Simulation summary

Calculations on AgCrSeTe (R3m) with PBEsol yield a unit cell dimension a of 3.820 angstrom, a c lattice constant of 21.25 angstrom, a crystallographic density Dx of 6.798 g cm⁻³, an average nearest-neighbor distance ⟨dNN⟩ of 2.614 angstrom, a minimum first-shell coordination distance d_min of Ag of 2.652 angstrom and a maximum first-shell Ag–neighbour separation r_max of 2.948 angstrom.
With LDA, we obtain for Co4BC (I422, #97) a DOS within ~0.2 eV of EF of 1.187 states/eV per atom, a spin polarisation in the vicinity of the Fermi level of -47.68 % and a largest local magnetic moment (spin contribution) of 0.787 μB.
Calculations on Li2PdAu (Fm-3m) with PET-OMat-S (machine-learned potential) yield a formation energy from the elements of -0.52 eV atom⁻¹.
With PBEsol, we obtain for LiMgPdSn intermetallic (F-43m, #216) (remark: without LO-TO splitting) a highest phonon wavenumber at q = 0 (without LO–TO splitting) of 350 cm⁻¹.
With PBEsol+D3, we obtain for Rb4HCl3 (P4/mmm, #123) an elastic stiffness c13 of 4.36 GPa, an elastic stiffness c33 of 35.50 GPa, an elastic stiffness c44 of 4.75 GPa, a ν (Hill average) of 0.278, a longitudinal sound speed in the polycrystalline material of 3.083 km/s and a polycrystalline transverse sound velocity of 1.710 km/s.
Calculations on NiAgIn intermetallic (P3m1, #156) (+2% uniaxial strain along [1-100], other dimensions held) with CHGNet 0.3.0 (machine-learned potential) yield a strain energy Es of 2.624 meV atom⁻¹ and an applied uniaxial stress (σ > 0 for tension) of 2.487 GPa.
Calculations on a 2D form of ordered Ge0.5Sn0.5Se2 (+1.6% biaxial strain in its plane) with HSE06 yield a calculated minimum vertical band gap of 1.122 eV.
Calculations on GeSSe (P2/m, #10) with PBE+D3(BJ) yield a formation energy from the elements of -0.24 eV atom⁻¹.